Computed values

Calculations on Cs3AgO (space group P63/mmc) with mBJ yield a conduction-band effective mass of 0.62 m0.